Computed values

[DFT (r2SCAN)] SrCa2N2 (P-3m1): magnetic moment per atom = 0.00 μ_B/atom